Simulation summary

Crystal; System; Functional; Remark; Result
bare molybdenum(110); reaction FC6H4NH2 → C6H5FN* + H* (by C-H scission), simulation cell cross-section 1.12 nm²; r2SCAN+rVV10; -; "Bader charge of the reacting Mo atom at the transition state 0.30 e; Bader charge of the reacting C atom at the transition state -0.41 e; Bader charge of the reacting H atom at the transition state -0.14 e"
β-Si3N4(0001), surface coverage 6.0 NH2 nm⁻² and 6.0 NH nm⁻²; "reaction N-MoF5* + N2H4 → N-MoF4(NHNH2)* + HF (co-reactant's ligand exchange; following N-H* + MoF6 → N-MoF5* + HF; the grafted Mo is bonded to one N of the surface; one surface proton has also moved), periodic surface cell, 1.50 nm²"; r2SCAN+rVV10; the saddle covers only a later part of the step; "Bader charge of the reacting Mo atom at the transition state 2.78 e; Bader charge of the reacting F atom at the transition state -0.79 e; Bader charge of the reacting N atom at the transition state -0.78 e; Bader charge of the reacting H atom at the transition state 0.60 e"
methyl-modified amorphous SiO2 (SiOCH surrogate, 2.8 Si-CH3 and 1.4 OH groups/nm²) with O-H* converted to O-MoOF3* by MoOF4 through HF elimination; reaction MoOF3* + H2 → MoHOF2* + HF, simulation cell cross-section 1.45 nm²; r2SCAN+rVV10; "one patch of a glass that a learned potential made; the reference surface relaxed to a lower form; the slab may have a lower form"; "Bader charge of the reacting Mo atom at the transition state 2.88 e; Bader charge of the reacting F atom at the transition state -0.70 e"
bare tungsten(110); "reaction Mo(NtBu)2(NMe2)2 → Mo(NtBu)2(NMe2)* + NMe2* (Mo(NtBu)2(NMe2)2 = bis(tert-butylimido)bis(dimethylamido)molybdenum) at a full inhibitor layer of (dimethylamino)trimethylsilane (bound by SiMe3(NMe2) → SiC5H14N* + ½ H2; 2.0 per nm²), less one molecule per cell,, simulation cell cross-section 1.48 nm²"; r2SCAN+rVV10; "an unconfirmed saddle; the inhibitors move aside, over an unknown barrier"; "Bader charge of the reacting Mo atom at the transition state 1.54 e; Bader charge of the reacting N atom at the transition state -1.19 e"